{"formula": "ClF3 on hydroxylated α-Al2O3(0001) with 15.3 bridging OH per nm²", "case": "associative (non-dissociative) adsorption at 0.73 nm⁻²", "xc": "r2SCAN+rVV10", "d_min(Cl_ads-O_surf) [angstrom]": 2.17, "d_min(H···F) for O-H···F hydrogen bonds donated by the surface [angstrom]": 1.84, "maximum change in Cl–F bond length upon adsorption [angstrom]": 0.101}
{"formula": "the second transition state in the aqueous cleavage of the Si-O bond of Si(OH)3-OPO(OH)2 (a cluster model of phosphosilicate glass) by OH⁻", "case": "3 further explicit waters, etchant at 1 mol/L, associative path; at this point: Si-O breaks", "xc": "ωB97M-V/SMD//B3LYP-D4", "Wiberg index of the scissile Si–O bond to the leaving group": 0.25, "intrinsic atomic orbital (IAO) charge on the Si center [e]": 1.89, "IAO atomic charge on the departing O atom [e]": -1.04}
{"formula": "H-terminated Si(100)-(2×1) (one H per dimer atom)", "case": "etch step (*Si)2(*SiH)Si(CH3) + HCl(g) → (*Si)2SiCl(CH3) + *SiH2 (HCl breaking the Si-Si dimer bond), 1.18 nm² supercell", "xc": "rev-vdW-DF2//r2SCAN+rVV10", "remark": "not checked against measurements", "E_ads of the reactant (negative if bound) [eV]": -0.16, "product energy relative to the separated reactants [eV]": -0.63}
{"formula": "gas-phase reaction PbEt → Pb + Et", "xc": "ωB97M(2)//PBE0-D3(BJ)", "remark": "spin-orbit coupling is treated only roughly", "reaction enthalpy for bond cleavage at 298 K [kJ/mol]": 125.6}
{"formula": "pristine surface of amorphous InGaZnO4", "case": "intact adsorbed GaCl3, coverage = 0.86/nm2", "xc": "r2SCAN on r2SCAN+rVV10 geometries", "remark": "one small patch, and a learned potential made the glass; partly dissociated, with a bond stretched by over 18%", "vacuum level (VL) shift due to the adsorbate, referenced to the adsorbate-free surface [eV]": 0.46}
{"formula": "reaction Ti(cyclo[CCHCHCHCH])* → Ti* + cyclo[CCHCHCHCH]* on Si-terminated C54-TiSi2(111) precovered with 8.8 Si per nm²", "case": "1.36 nm² surface supercell", "xc": "harmonic transition-state theory on optB88-vdW//rev-vdW-DF2", "remark": "the same calculation in rev-vdW-DF2 missed its lab check on clean surfaces' barriers; the surface itself rearranges; the saddle is mainly another motion than the bond's breaking", "log10 k_f(200 °C) in s⁻¹": -15.6, "log10 k_f(300 °C) in s⁻¹": -10.5, "log10 k_f(400 °C) in s⁻¹": -6.9, "300 °C reverse rate constant per site at unit coverages, log10(k/s⁻¹)": 4.6}
{"formula": "free-standing (101) slab of tetragonal (P42/nmc) HfO2 with 6 cation layers", "case": "indices referred to a 3.6 × 3.6 × 5.2 Å cell, clean surfaces, 1 Ca substituting for Hf and 1 O vacancy per 45 Å² surface cell, dopants in the top cation layer", "xc": "one-shot HSE06 on r2SCAN+rVV10 orbitals and geometries", "remark": "not checked against measurements; includes the doped film's leaving its phase", "solution energy (taking up rock-salt CaO and giving off monoclinic HfO2) [eV per Ca]": -2.791}
{"formula": "polar o-ZrO2 with 6.25% of the cations replaced by Ce", "case": "biaxially strained (-3%) (111) film, one Zr30Ce2O64 special quasi-random supercell, monodomain state, direction 1 the long axis and direction 3 the polar axis, with P measured from fluorite", "xc": "DFT-LDA", "remark": "not checked against measurements", "d33,f along the film normal [pm/V]": -6.24}
{"formula": "absorbed moisture (a single H2O, molecular or as two -OH groups) in amorphous indium-gallium-zinc oxide with a metal atom ratio of 2:1:3", "case": "at a site beside a void where it rests at charge 0 as two hydroxyls, with O bonded to Ga at 2.02 Å, In at 2.12 Å, and O bonded to Ga at 1.89 Å, Zn at 2.06 Å, In at 2.43 Å", "xc": "HISS", "remark": "a learned potential made the glass; not checked against measurements, and a related check on crystals missed; one site in one model", "energy of two hydroxyls relative to the intact molecule [eV]": -0.74}
{"formula": "F⁻ formation from gaseous PtF5 by electron-induced ion-pair dissociation, leaving PtF4⁺", "xc": "r2SCAN-D4//ωB97X-D3(BJ)", "remark": "not checked against measurements", "thermochemical reaction threshold ΔE(0 K) [eV]": 10.33}
{"formula": "Mn-for-Ni substitution at the (110) twin boundary of MnP-structure NiSi", "case": "solute coverage of 2.94 nm⁻²", "xc": "GGA-PBEsol", "remark": "the functionals differ on the solute's moment", "magnetic moment at the Mn solute site [Bohr magnetons]": 1.01}
{"formula": "graphite(0001) surface", "case": "one impact of a neutral 5 eV Ar atom, 45° off-normal incidence, aimed along a line 1.47 Å from one top-layer C atom and 0.92 Å from another, substrate temperature 0 K, at the instant of maximum force on the projectile", "xc": "r2SCAN molecular dynamics", "remark": "the total energy wasn't well conserved; one trajectory, not a mean", "projectile kinetic energy [eV]": 2.57}
{"formula": "perovskite BaTiO3 with 2 Ca for Ba in 8 formula units", "case": "one quasi-random cell, stress-free, space group P4mm, pseudocubic axes a ≤ b ≤ c", "xc": "DFT-LDA", "remark": "the same calculation in r2SCAN+rVV10 missed its lab check; the perovskite cell's tilts and polarity may come from its cation order; the cell is polar, so this may be a frozen ferroelectric's response", "frequency of the a-polarised soft phonon [cm^-1]": 84, "soft TO mode frequency for E ∥ b [cm^-1]": 84, "c-axis soft-mode frequency [cm^-1]": 171, "relative contribution of the soft mode to the lattice dielectric constant along a": 0.92, "soft-mode fraction of the ionic dielectric constant along b": 0.92, "soft-mode fraction of the ionic dielectric tensor component ε_ion,cc": 0.34}
{"formula": "adsorbate-free Ti(0001)", "case": "etch step HBr(g) → Br (on 3 Ti) + H (on 3 Ti) (HBr breaking its H-Br bond), surface unit cell of 1.19 nm²", "xc": "rev-vdW-DF2//r2SCAN+rVV10", "remark": "not checked against measurements; its electronic state is in doubt; r2SCAN+rVV10's magnetism here may be an artefact", "reaction energy relative to the separated reactants [eV]": -3.64}
{"formula": "first intermediate of Mo–O bond scission in MoO2(OH)-OMoO2OH (MoO3 cluster model) by HCl in water", "case": "3 further explicit waters, etchant at 1 mol/L, its parts already together, a path on which the metal first binds the new group; at this point: with the bond whole and a new group other than water on the metal", "xc": "B3LYP-D4/C-PCM", "Mo-O bond distance (bond to the leaving group) [angstrom]": 1.944, "molybdenum–chlorine distance in the new bond [angstrom]": 2.400, "∠(new bond, bond to LG) [deg]": 155}
{"formula": "phosphorus–lanthanum neutral-atom pair in isolation", "case": "state: lowest found, energy reference: free atoms", "xc": "scalar-relativistic CCSD(T)", "remark": "not checked against measurements; less sure, as one determinant describes the pair poorly", "interaction energy at a separation of 1.6 Å [eV]": 11.79}
{"formula": "amorphous In-Ga-Zn oxide (In:Ga:Zn = 1:2:1)", "case": "O atom (bonded to 1 In, 2 Ga and 1 Zn; 3.28 Å from the defect) at an O vacancy (charge 0; the missing O was bonded to 3 Ga; nearest metals Ga at 1.6 Å, Ga at 1.8 Å, Ga at 2.4 Å, Zn at 2.7 Å and Ga at 3.5 Å)", "xc": "r²SCAN", "remark": "not checked against measurements; a learned potential made the glass; with the core hole its sign may differ", "initial-state O 1s binding energy relative to the average for oxygen in the defect-free film [eV]": 0.02, "O 1s BE shift (initial state only, same atom, defective minus pristine) [eV]": -0.10}
{"formula": "slab model of the orthorhombic Pbcn ZrO2 (111) surface (free-standing, 5 cation layers)", "case": "reference cell for hkl: 5.0 × 5.6 × 5.2 Å, adsorbate loading per face: 4 H2O per 48 Å²", "xc": "r2SCAN on r2SCAN+rVV10 geometries", "remark": "not checked against measurements", "E_rel of the parent crystal (reference: bulk monoclinic P21/c) [meV per cation]": 125.9}
{"formula": "the gas-phase reaction Ge(CH2tBu)Cl3 → GeCl3 + CH2tBu", "xc": "a collision-limit estimate on CCSD(T)//PBE0-D3(BJ)", "remark": "not checked against measurements", "log10 of the upper limit to the high-pressure-limit rate constant (s⁻¹) at 200 °C": -16.2, "log10 of the upper limit to the high-pressure-limit rate constant (s⁻¹) at 300 °C": -9.8, "log10 of the upper limit to the high-pressure-limit rate constant (s⁻¹) at 400 °C": -5.3}
{"formula": "O vacancy with added H near the interface of orthorhombic Hf0.5Zr0.5O2(100) on amorphous SiO2", "case": "in o-Hf0.5Zr0.5O2, 0.7 Å away from interface 1", "xc": "HSE", "remark": "one site in one model; this method missed its lab check", "Fermi energy, from the orthorhombic Hf0.5Zr0.5O2 VBM, at which charge states +1 and 0 are equally stable [eV]": 5.24}
{"formula": "2H-molybdenum diselenide", "case": "Sn atom occupying a Mo lattice site", "xc": "DD-RSH-CAM", "remark": "a charge may not be stable", "(+/0) CTL above the VBM [eV]": 0.03, "(+/0) CTL below the CBM [eV]": 1.35}
{"formula": "gas-phase reaction MoCl5 + HCOOH → Mo(HCOO)Cl4 + HCl", "xc": "PW6B95-D3(BJ)//ωB97X-D3(BJ) (ωB97X-V for some structures)", "remark": "the same calculation in ωB97M-V missed its lab check on transition metals' reaction enthalpies", "H(products) − H(reactants) at 298 K [kJ/mol]": -5.1}
{"formula": "elementary step Ni(CH3N(CH3)CH2C(CH3)O)_ad → Ni_ad + CH3N(CH3)CH2C(CH3)O_ad on silicon-terminated NiSi2(111)", "xc": "r2SCAN+rVV10//rev-vdW-DF2", "remark": "this method puts whole depositions too far uphill", "energy change of the surface reaction, each species adsorbed on its own [eV]": 0.06}
{"formula": "BH3/Ru(0001)", "xc": "detailed balance with unit sticking on rev-vdW-DF2", "remark": "this method missed its lab check on binding energies", "log10 of the thermal desorption rate constant k_des in s⁻¹ at 200 °C": -15.0, "log10 of the thermal desorption rate constant k_des in s⁻¹ at 300 °C": -9.5, "log10 of the thermal desorption rate constant k_des in s⁻¹ at 400 °C": -5.6}
{"formula": "dissociative electron capture by gaseous GeCl3(NH2) to give GeCl2(NH2)⁻ and atomic chlorine", "xc": "r2SCAN-D4//ωB97X-D3(BJ)", "remark": "not checked against measurements", "thermochemical reaction threshold ΔE(0 K) [eV]": 0.80}
{"formula": "amorphous SiO2 slab terminated with 2.1 O-Si(CH3)3 and 2.1 OH per nm² of surface", "case": "band of the symmetric C-H stretch of CH3 bonded to Si (9 modes per cell), 1.5 nm² supercell", "xc": "rev-vdW-DF2", "remark": "one small patch, and a learned potential made the glass", "d_avg of the bonds involved in the stretching mode [angstrom]": 1.103}
{"formula": "monoclinic hafnium oxide", "case": "B atom occupying a Hf lattice site, net magnetization 2 μB (q = +1), 1 μB (q = 0)", "xc": "HISS", "remark": "it has rearranged away from the named sites; the same atoms are lower as another defect; the host also self-traps holes; such barriers missed their lab check, and real ones can be far lower", "classical barrier for hole capture at charge state 0 (configuration-coordinate diagram) [eV]": 0.03, "Marcus barrier height for hole trapping at the defect with charge 0 [eV]": 0.03}
{"formula": "amorphous Si3N4 with 4.3×10¹⁴ cm⁻² NH2 and 4.3×10¹⁴ cm⁻² NH", "case": "reaction N-H* + Ru(EtCp)2 → N-Ru(EtCp)* + EtCpH (Ru(EtCp)2 = bis(ethylcyclopentadienyl)ruthenium) at a full inhibitor layer of acetic acid (bound by AcOH + NH2* → C2H3O2* + NH3; 4.3 per nm²), less one molecule per cell,, 1.16 nm² surface unit cell", "xc": "rev-vdW-DF2//r2SCAN+rVV10", "remark": "not checked against measurements; its edge-sharing tetrahedra may be unusually reactive; one patch of a glass that a learned potential made; the slab has a lower form", "final-state energy with products adsorbed, relative to reactants at infinite separation [eV]": 1.39}
{"formula": "bare W(110)", "case": "reaction C2H5O* → C2H4 + OH* at a full inhibitor layer of ethanol (bound by EtOH → C2H5O* + ½ H2; 6.7 per nm²), 1.48 nm² cell", "xc": "transition-state theory on rev-vdW-DF2//r2SCAN+rVV10", "remark": "r2SCAN+rVV10 missed its lab check on layers' densities and losses; with estimated vibrations", "log10[k₊ (s⁻¹)] for the forward reaction at 250 °C": 4.6}
{"formula": "(001) face of bare monoclinic WO3", "case": "ordered monolayer of the thiol C12H26S (R-SH → RS* + H*, R = dodecyl, H* on a surface anion), Γ = 3.69 molecules nm⁻², 2/cell", "xc": "rev-vdW-DF2", "remark": "protons moved, so the layer isn't quite the equation's product", "count of tail torsion angles in the gauche state [per cell]": 0, "average number of bonds formed with the substrate [per molecule]": 1, "average distance from the adsorbate's S to the surface W atoms it is bonded to [angstrom]": 2.88}
{"formula": "B20 ruthenium monosilicide", "case": "As atom occupying a Si lattice site, growth conditions chosen to minimise the dopant's formation energy, chemical potentials of -0.67 eV (As) and -1.32 eV (Si) referenced to the elements", "xc": "r2SCAN with HSE06 band edges", "remark": "an unsure finite-size correction; not checked against measurements", "defect formation energy ΔH_D,q (q = +1, E_F = E_V) [eV]": 0.28, "formation energy with the Fermi level at midgap [eV]": 0.65}
{"formula": "amorphous SiCN:H with a hydrogen content of 39 at.% (simulation cell Si36N22C28H54)", "case": "one HCl molecule, one cell's permeation bottleneck, inside a 13 Si/10 C/3 N ring, center 1.73 Å from the nearest original glass atom position, tightest contact 1.98 Å from H to H", "xc": "r2SCAN on r2SCAN+rVV10 geometries", "remark": "not checked against measurements; the glass is a bond-switching model; for the intact gas, which may also react with the glass", "E_a for permeation (highest transition state on the easiest route through the glass vs. the free gas) [eV]": 0.91, "migration barrier from the lowest-energy site to the highest saddle point on the most favorable path through the glass [eV]": 1.26}